Relaxed structures from a DFT study of interstitial O at the Ga core of the Frank partial of vacancy type in GaAs (F-43m)

They can include metastable forms and reference structures, such as a clean host or a free molecule. Learned potentials proposed many of the starting structures, and made any amorphous part.

The defect in the dipole's cell (As308Ga308O), relaxed in r2SCAN:
617
Lattice="21.3215 -21.2769 -1.8854 20.0624 21.2769 1.9412 0 0 16.0337" pbc="T T T"
As 28.6 -5.25 -0.055
Ga 30.666 -3.885 -0.075
Ga 29.67 -1.731 -0.078
As 23.97 -11.878 0.044
Ga 26.291 -11.047 0.018
As 26.302 -8.59 0.017
Ga 21.695 -7.761 0.043
Ga 28.566 -7.653 -0.033
As 33.073 -7.464 0.031
Ga 7.865 -6.639 0.045
Ga 35.276 -6.267 0.046
As 21.699 -5.316 0.04
Ga 23.994 -4.542 0.014
As 7.915 -4.169 0.032
As 35.289 -3.74 0.048
Ga 10.279 -3.618 -0.032
Ga 3.354 -2.955 0.031
As 23.996 -2.107 -0.004
As 3.496 -0.471 0.043
As 19.103 -18.343 0.095
Ga 21.49 -17.58 0.095
As 21.581 -15.118 0.072
Ga 23.938 -14.34 0.057
Ga 16.942 -14.104 0.079
As 16.998 -11.639 0.07
Ga 19.343 -10.953 0.062
Ga 12.429 -10.403 0.08
As 19.374 -8.503 0.057
As 12.446 -7.948 0.09
Ga 14.814 -7.391 0.058
As 14.848 -4.96 0.059
Ga 17.194 -4.329 0.063
Ga 37.644 -2.853 0.054
As 17.245 -1.911 0.088
Ga 19.558 -1.171 0.068
Ga 12.702 -0.599 0.093
As 37.711 -0.356 0.052
Ga 14.958 2.116 0.215
As 12.605 1.732 0.865
As 27.77 -2.181 1.504
Ga 9.471 7.567 1.785
Ga 27.422 -4.548 1.943
As 7.358 6.182 1.935
As 14.093 7.651 1.922
As 9.532 10.025 1.872
As 16.307 11.025 1.948
Ga 11.687 11.327 1.91
Ga 27.458 -14.29 2.031
As 27.474 -11.787 2.034
Ga 29.686 -10.618 2.011
As 22.833 -8.599 2.043
As 29.758 -8.153 2.023
Ga 25.141 -7.792 2.022
Ga 31.889 -6.771 2.033
As 25.133 -5.345 2.01
As 31.886 -4.263 2.015
As 4.506 -3.833 2.033
Ga 6.895 -3.165 2.034
Ga 34.056 -2.943 2.044
Ga 22.987 -1.235 2.043
As 7.172 -0.652 2.022
As 34.069 -0.313 2.05
Ga 4.812 0.318 2.021
As 4.967 2.819 2.01
As 32.15 3.468 2.039
Ga 7.374 3.607 2.016
Ga 34.535 4.026 2.033
As 25.3 4.363 2.039
As 18.537 4.525 2.045
Ga 27.648 4.927 2.037
Ga 20.824 5.307 2.032
As 34.648 6.515 2.018
As 27.723 7.361 2.015
As 20.844 7.746 1.997
Ga 30.102 7.864 2.017
Ga 23.158 8.486 2.005
Ga 16.336 8.583 1.963
As 30.123 10.322 2.004
As 23.186 10.928 1.987
Ga 25.527 11.607 1.994
Ga 18.612 11.867 1.965
As 25.563 14.055 1.981
As 18.638 14.323 1.955
Ga 20.977 15.106 1.968
As 21.046 17.566 1.96
As 22.679 -18.406 2.103
Ga 17.934 -17.492 2.099
As 25.117 -15.147 2.065
As 18.06 -15.013 2.083
Ga 20.42 -14.281 2.078
As 20.475 -11.818 2.065
As 13.548 -11.333 2.074
Ga 22.811 -11.055 2.051
Ga 15.9 -10.715 2.074
As 15.924 -8.265 2.073
As 8.959 -7.565 2.057
Ga 18.271 -7.622 2.064
Ga 11.309 -6.962 2.064
As 18.299 -5.186 2.068
As 11.325 -4.479 2.069
Ga 20.613 -4.454 2.053
Ga 13.734 -4.116 2.064
As 20.687 -2.018 2.066
As 13.707 -1.721 2.073
Ga 16.084 -1.077 2.079
Ga 38.95 0.454 2.055
Ga 31.875 0.978 2.065
As 22.974 1.187 2.051
As 16.258 1.314 2.091
Ga 25.277 1.955 2.054
Ga 18.523 2.095 2.064
Ga 13.994 5.258 2.126
As 11.57 4.744 2.536
O 27.827 -1.39 3.144
As 12.745 1.497 3.382
As 10.848 6.881 3.659
Ga 12.897 8.275 3.903
As 12.893 10.707 3.921
Ga 15.131 11.77 3.95
As 15.15 14.248 3.94
As 17.506 17.598 3.948
Ga 26.277 -11.036 4.038
As 26.284 -8.573 4.035
As 12.45 -7.934 4.046
Ga 28.509 -7.552 4.017
As 33.074 -7.465 4.031
As 21.732 -5.302 4.05
As 28.502 -5.14 4.022
Ga 24.041 -4.543 4.039
Ga 30.542 -3.785 3.998
As 35.283 -3.736 4.046
Ga 3.355 -2.958 4.029
As 24.154 -2.102 4.028
As 3.501 -0.474 4.001
Ga 1.162 0.397 3.997
Ga 35.358 0.514 4.046
Ga 15.041 2.109 4.025
As 8.554 2.614 4.043
As 35.614 3.047 4.042
Ga 3.748 3.652 3.995
As 21.914 4.458 4.045
Ga 17.432 5.347 4.047
As 31.213 6.942 4.027
Ga 33.576 7.484 4.025
As 24.271 7.629 4.01
As 17.439 7.78 3.987
Ga 26.611 8.279 3.998
Ga 19.734 8.588 4.001
As 26.642 10.713 3.992
As 19.748 11.036 3.976
Ga 29.016 11.253 4.005
Ga 22.074 11.801 3.987
As 22.12 14.256 3.975
Ga 24.474 14.971 3.986
Ga 17.467 15.129 3.956
Ga 19.873 18.4 3.958
As 19.969 20.877 3.95
As 19.106 -18.343 4.106
Ga 21.493 -17.583 4.108
As 21.58 -15.119 4.085
Ga 23.936 -14.341 4.072
Ga 16.946 -14.102 4.085
As 23.962 -11.876 4.059
As 17.004 -11.637 4.076
Ga 19.35 -10.947 4.07
Ga 12.438 -10.388 4.063
As 19.387 -8.495 4.066
Ga 21.711 -7.751 4.053
Ga 14.815 -7.369 4.083
Ga 7.859 -6.634 4.061
Ga 35.275 -6.264 4.052
As 14.841 -4.932 4.092
Ga 17.192 -4.324 4.073
As 7.901 -4.162 4.063
Ga 37.639 -2.851 4.062
As 17.246 -1.906 4.065
Ga 19.557 -1.165 4.058
Ga 12.708 -0.788 4.132
As 37.709 -0.354 4.057
Ga 8.247 0.113 4.146
As 30.54 0.52 4.09
As 26.364 1.249 4.115
As 19.559 1.266 4.095
Ga 21.856 2.026 4.062
As 28.738 4.137 4.068
As 15.171 4.502 4.085
Ga 31.128 4.483 4.057
Ga 24.219 5.2 4.058
Ga 10.269 -3.641 4.175
Ga 29.466 -1.646 4.205
Ga 11.029 3.089 4.247
Ga 26.342 -1.101 4.348
As 10.352 -1.222 4.813
Ga 28.619 1.852 4.83
Ga 9.557 7.328 5.782
As 9.6 9.877 5.825
Ga 29.715 -10.66 5.945
As 7.347 6.147 5.897
As 13.994 7.52 5.936
Ga 11.687 11.314 5.919
Ga 27.493 -14.31 6.043
As 27.489 -11.802 6.029
As 29.773 -8.179 5.987
Ga 25.15 -7.766 6.045
Ga 31.891 -6.764 6.022
As 31.876 -4.254 6.007
As 4.471 -3.848 6.042
Ga 34.065 -2.953 6.049
Ga 22.99 -1.257 6.037
Ga 4.666 0.339 6.03
As 4.952 2.822 5.998
Ga 7.375 3.6 6.015
Ga 34.531 4.029 6.047
Ga 20.807 5.297 6.049
As 34.652 6.516 6.032
As 27.711 7.473 6.027
As 20.857 7.738 6.003
Ga 30.109 7.89 6.025
Ga 16.249 8.515 5.98
Ga 23.167 8.488 6.012
As 30.134 10.343 6.013
As 23.188 10.928 5.994
As 16.283 10.978 5.959
Ga 25.533 11.588 6.002
Ga 18.591 11.844 5.975
As 25.563 14.041 5.993
As 18.628 14.307 5.963
Ga 20.97 15.098 5.974
As 21.044 17.56 5.963
As 22.691 -18.405 6.115
Ga 17.935 -17.489 6.107
As 25.136 -15.147 6.073
As 18.06 -15.008 6.093
Ga 20.419 -14.276 6.086
As 20.478 -11.812 6.076
As 13.539 -11.311 6.081
Ga 22.812 -11.042 6.063
Ga 15.9 -10.726 6.08
As 22.841 -8.583 6.06
As 15.928 -8.282 6.075
As 8.974 -7.569 6.063
Ga 18.272 -7.625 6.071
Ga 11.359 -7.089 6.077
As 25.151 -5.314 6.055
As 18.3 -5.19 6.071
As 11.412 -4.662 6.083
Ga 20.615 -4.456 6.056
Ga 27.401 -4.378 6.054
Ga 13.747 -4.01 6.098
Ga 6.837 -3.166 6.064
As 20.676 -2.021 6.061
As 13.855 -1.567 6.14
Ga 16.204 -1.034 6.085
As 6.924 -0.636 6.082
As 34.126 -0.334 6.059
Ga 38.96 0.453 6.062
Ga 31.943 0.894 6.067
As 22.939 1.174 6.064
As 16.056 1.368 6.131
Ga 25.195 1.978 6.103
Ga 18.386 2.112 6.081
As 32.159 3.429 6.057
As 25.332 4.391 6.067
As 18.508 4.537 6.071
Ga 13.901 5.073 6.071
Ga 27.673 5.078 6.05
As 27.737 -1.951 6.203
As 12.107 3.433 6.382
As 10.38 -1.187 7.339
Ga 28.614 1.839 7.302
As 10.705 6.859 7.837
Ga 12.831 8.199 7.932
As 12.876 10.66 7.927
As 15.144 14.242 7.946
Ga 26.29 -11.041 8.039
As 26.297 -8.582 8.043
Ga 28.548 -7.619 8.016
As 33.069 -7.453 8.03
As 28.533 -5.21 8.028
As 7.916 -4.168 8.049
Ga 30.574 -3.872 8.035
Ga 10.279 -3.617 7.984
Ga 3.356 -2.954 8.047
Ga 8.333 0.209 7.962
Ga 1.162 0.399 8.036
As 8.584 2.822 8.043
As 35.618 3.046 8.048
Ga 3.769 3.653 8.004
As 28.735 4.135 8.036
As 21.919 4.456 8.05
Ga 31.125 4.491 8.041
Ga 24.214 5.222 8.049
As 31.211 6.948 8.03
Ga 33.572 7.5 8.03
As 24.264 7.645 8.031
As 17.448 7.78 7.98
Ga 26.609 8.282 8.048
Ga 19.741 8.587 7.995
As 26.639 10.714 8.02
As 19.75 11.034 7.981
Ga 29.011 11.253 8.015
Ga 15.111 11.756 7.953
Ga 22.073 11.797 7.994
As 22.112 14.25 7.981
Ga 24.461 14.96 7.99
Ga 17.464 15.128 7.962
As 17.507 17.599 7.953
Ga 19.879 18.403 7.965
As 19.995 20.881 7.958
As 19.107 -18.342 8.111
Ga 21.493 -17.579 8.112
As 21.583 -15.116 8.089
Ga 23.939 -14.337 8.074
Ga 16.946 -14.1 8.097
As 23.97 -11.874 8.063
As 17.002 -11.635 8.088
Ga 19.347 -10.947 8.08
Ga 12.431 -10.4 8.097
As 19.381 -8.497 8.076
As 12.447 -7.945 8.107
Ga 21.703 -7.752 8.065
Ga 14.816 -7.388 8.074
Ga 7.866 -6.637 8.062
Ga 35.275 -6.263 8.06
As 21.711 -5.306 8.065
As 14.851 -4.957 8.074
Ga 24.01 -4.538 8.059
Ga 17.197 -4.327 8.077
As 35.283 -3.736 8.058
Ga 37.641 -2.851 8.068
As 24.095 -2.103 8.06
As 17.25 -1.908 8.099
Ga 29.557 -1.69 8.145
Ga 19.565 -1.169 8.078
Ga 12.699 -0.595 8.107
As 3.498 -0.47 8.059
As 37.712 -0.355 8.069
As 30.537 0.511 8.067
Ga 35.362 0.513 8.068
As 26.396 1.174 8.07
As 19.562 1.261 8.056
Ga 21.856 2.02 8.067
As 15.113 4.517 8.114
Ga 17.387 5.351 8.079
Ga 26.349 -1.206 8.152
Ga 14.954 2.116 8.229
Ga 10.728 4.354 8.158
As 12.599 1.736 8.882
Ga 9.472 7.569 9.794
As 7.359 6.184 9.95
As 14.096 7.645 9.932
As 9.533 10.028 9.878
Ga 11.686 11.334 9.917
Ga 27.459 -14.293 10.047
As 27.475 -11.792 10.049
Ga 29.691 -10.634 10.021
As 29.771 -8.172 10.035
Ga 25.155 -7.768 10.049
Ga 31.905 -6.794 10.047
Ga 27.423 -4.399 10.033
As 31.902 -4.283 10.041
As 7.173 -0.651 10.039
Ga 4.813 0.319 10.037
As 4.968 2.82 10.026
Ga 7.375 3.607 10.032
Ga 20.819 5.31 10.048
As 34.651 6.52 10.035
As 27.724 7.367 10.036
As 20.842 7.748 10.014
Ga 30.102 7.872 10.035
Ga 23.153 8.496 10.028
Ga 16.338 8.581 9.977
As 30.124 10.328 10.022
As 23.185 10.936 10.007
As 16.31 11.023 9.961
Ga 25.527 11.61 10.013
Ga 18.614 11.866 9.98
As 25.563 14.057 9.998
As 18.64 14.322 9.968
Ga 20.979 15.107 9.983
As 21.049 17.566 9.974
As 22.679 -18.407 10.12
Ga 17.937 -17.491 10.115
As 25.117 -15.148 10.081
As 18.062 -15.011 10.1
Ga 20.423 -14.277 10.094
As 20.48 -11.814 10.083
As 13.546 -11.335 10.09
Ga 22.816 -11.045 10.069
Ga 15.899 -10.716 10.091
As 22.844 -8.586 10.065
As 15.923 -8.266 10.09
As 8.958 -7.564 10.074
Ga 18.27 -7.622 10.081
Ga 11.308 -6.963 10.081
As 25.159 -5.316 10.053
As 18.295 -5.186 10.084
As 11.324 -4.48 10.085
Ga 20.607 -4.452 10.071
Ga 13.733 -4.115 10.079
As 4.506 -3.832 10.05
Ga 6.895 -3.165 10.051
Ga 34.064 -2.938 10.058
As 20.68 -2.015 10.077
As 27.736 -1.963 10.088
As 13.7 -1.72 10.085
Ga 22.982 -1.242 10.064
Ga 16.075 -1.075 10.086
As 34.068 -0.306 10.065
Ga 38.954 0.455 10.07
Ga 31.876 0.997 10.07
As 22.985 1.186 10.071
As 16.251 1.315 10.107
Ga 25.291 1.969 10.079
Ga 18.515 2.098 10.08
As 32.157 3.48 10.058
Ga 34.542 4.033 10.051
As 25.297 4.375 10.062
As 18.533 4.527 10.062
Ga 27.645 4.934 10.06
Ga 13.994 5.253 10.139
As 11.57 4.74 10.549
As 12.741 1.496 11.399
As 10.85 6.877 11.669
Ga 12.901 8.267 11.912
As 12.9 10.697 11.92
As 15.156 14.245 11.948
Ga 28.525 -7.597 12.03
As 33.103 -7.508 12.026
As 28.519 -5.199 12.038
As 35.308 -3.743 12.047
Ga 3.355 -2.958 12.046
As 3.502 -0.475 12.017
Ga 1.163 0.397 12.014
Ga 15.036 2.109 12.043
Ga 3.748 3.651 12.012
As 31.209 6.942 12.044
Ga 33.574 7.482 12.042
As 24.268 7.633 12.029
As 17.436 7.779 12.004
Ga 26.61 8.28 12.018
Ga 19.732 8.589 12.019
As 26.641 10.714 12.011
As 19.747 11.037 11.994
Ga 29.015 11.253 12.023
Ga 15.135 11.767 11.962
Ga 22.072 11.804 12.007
As 22.12 14.259 11.993
Ga 24.474 14.972 12.003
Ga 17.472 15.129 11.969
As 17.513 17.598 11.957
Ga 19.877 18.401 11.972
As 19.972 20.877 11.966
As 19.106 -18.344 12.123
Ga 21.492 -17.584 12.125
As 21.58 -15.12 12.102
Ga 23.936 -14.344 12.089
Ga 16.943 -14.106 12.102
As 23.962 -11.879 12.075
As 17.001 -11.641 12.092
Ga 19.347 -10.951 12.087
Ga 26.277 -11.044 12.054
Ga 12.434 -10.393 12.08
As 26.287 -8.584 12.055
As 19.381 -8.501 12.083
As 12.446 -7.938 12.062
Ga 21.704 -7.756 12.071
Ga 14.81 -7.372 12.099
Ga 7.858 -6.634 12.078
Ga 35.289 -6.273 12.063
As 21.714 -5.31 12.07
As 14.835 -4.935 12.107
Ga 24.015 -4.543 12.058
Ga 17.184 -4.326 12.087
As 7.901 -4.162 12.08
Ga 30.579 -3.895 12.052
Ga 37.655 -2.85 12.071
As 24.098 -2.108 12.065
As 17.225 -1.907 12.073
Ga 29.556 -1.707 12.076
Ga 19.528 -1.161 12.056
Ga 26.369 -1.23 12.074
Ga 12.708 -0.788 12.15
As 37.715 -0.354 12.072
As 30.539 0.496 12.082
Ga 35.363 0.512 12.06
As 26.396 1.152 12.087
As 19.554 1.268 12.107
Ga 21.852 2.029 12.07
As 8.554 2.613 12.06
As 35.618 3.046 12.057
As 28.736 4.115 12.08
As 15.167 4.501 12.103
As 21.909 4.461 12.059
Ga 31.123 4.484 12.07
Ga 24.214 5.205 12.076
Ga 17.427 5.347 12.065
Ga 10.269 -3.642 12.192
Ga 8.247 0.112 12.164
Ga 11.028 3.089 12.268
As 10.352 -1.223 12.832
Ga 28.614 1.824 12.837
Ga 9.561 7.311 13.793
As 9.607 9.852 13.831
As 7.347 6.14 13.912
Ga 11.698 11.28 13.923
As 27.49 -11.815 14.043
Ga 29.726 -10.7 13.955
As 29.798 -8.232 13.988
Ga 31.928 -6.845 14.021
Ga 27.419 -4.4 14.04
As 31.978 -4.353 13.99
Ga 22.908 -1.252 14.033
Ga 4.665 0.338 14.047
As 4.95 2.819 14.016
Ga 7.374 3.596 14.032
As 34.649 6.511 14.048
As 13.992 7.521 13.952
As 27.709 7.456 14.041
As 20.855 7.739 14.02
Ga 30.104 7.884 14.042
Ga 16.247 8.514 13.997
Ga 23.166 8.488 14.031
As 30.13 10.337 14.03
As 23.187 10.928 14.013
As 16.282 10.978 13.976
Ga 25.531 11.589 14.02
Ga 18.59 11.844 13.993
As 25.562 14.041 14.01
As 18.628 14.307 13.979
Ga 20.969 15.099 13.992
As 21.044 17.561 13.98
As 22.689 -18.407 14.133
Ga 17.932 -17.491 14.123
As 25.135 -15.152 14.089
As 18.057 -15.011 14.109
Ga 20.417 -14.278 14.103
Ga 27.492 -14.319 14.059
As 20.476 -11.815 14.092
As 13.533 -11.319 14.097
Ga 22.811 -11.046 14.079
Ga 15.894 -10.733 14.096
As 22.84 -8.587 14.074
As 15.92 -8.288 14.091
Ga 25.15 -7.768 14.059
As 8.972 -7.572 14.08
Ga 18.263 -7.631 14.087
Ga 11.357 -7.092 14.094
As 25.156 -5.316 14.059
As 18.284 -5.197 14.087
As 11.41 -4.665 14.1
Ga 20.595 -4.463 14.07
Ga 13.745 -4.013 14.115
As 4.47 -3.848 14.06
Ga 6.837 -3.166 14.081
Ga 34.107 -2.966 14.051
As 20.615 -2.027 14.062
As 27.726 -1.964 14.064
Ga 16.202 -1.034 14.103
As 6.923 -0.636 14.1
As 34.131 -0.345 14.068
Ga 38.96 0.452 14.079
Ga 31.947 0.883 14.08
As 22.936 1.175 14.068
As 16.054 1.368 14.149
Ga 25.216 1.925 14.077
Ga 18.384 2.111 14.097
As 32.156 3.419 14.059
Ga 34.529 4.024 14.06
As 25.336 4.351 14.058
As 18.505 4.537 14.089
Ga 13.896 5.072 14.09
Ga 27.67 5.058 14.062
Ga 20.804 5.298 14.065
As 13.854 -1.569 14.158
As 12.105 3.43 14.404
Ga 28.612 1.807 15.31
As 10.381 -1.188 15.359
Ga 26.219 -1.211 15.943
As 10.703 6.861 15.857
As 12.875 10.657 15.948
Ga 8.332 0.208 15.98
Ga 3.767 3.65 16.021
As 28.729 4.108 16.048
Ga 24.224 5.197 16.048
As 31.206 6.934 16.045
Ga 33.567 7.491 16.047
As 24.268 7.626 16.04
As 17.445 7.78 15.999
Ga 12.83 8.196 15.951
Ga 19.739 8.586 16.013
As 26.638 10.708 16.035
As 19.748 11.033 15.999
Ga 29.01 11.249 16.032
Ga 15.11 11.753 15.971
Ga 22.072 11.797 16.012
As 15.145 14.24 15.964
As 22.111 14.25 16
Ga 24.46 14.96 16.007
Ga 17.465 15.128 15.979
As 17.509 17.599 15.971
Ga 19.88 18.403 15.983
As 19.995 20.88 15.975
Ga 1.16 0.398 16.053
As 30.548 0.5 16.072
Ga 35.359 0.508 16.083
As 26.386 1.155 16.072
As 19.563 1.259 16.07
Ga 21.856 2.022 16.072
As 8.584 2.821 16.061
As 35.614 3.041 16.064
As 15.111 4.519 16.133
As 21.92 4.455 16.063
Ga 31.119 4.473 16.051
Ga 17.386 5.35 16.098
Ga 26.609 8.275 16.061
Ga 10.727 4.358 16.177
